formula; space group; functional; result; experiment
TiNb3; Fm-3m, no. 225; DFT-PBE; enthalpy of formation 0.04 eV/atom; -
NaTlPbO2; P2_1/m, no. 11; r2SCAN+rVV10; "volumetric mass density 8.38 g/cm^3; energy above the lowest-energy combination of other phases -8 meV per atom; E_coh 3.66 eV/atom"; -
IrSb2; P21/c; DFT-r2SCAN; "volumetric mass density 10.78 g/cm^3; energy above the lowest-energy combination of other phases -76 meV per atom; E_coh 4.51 eV/atom"; density 10.98 g/cm³ (300 K)
FeZrF6; R-3; DFT-r2SCAN; calculated electronic band gap 1.05 eV; -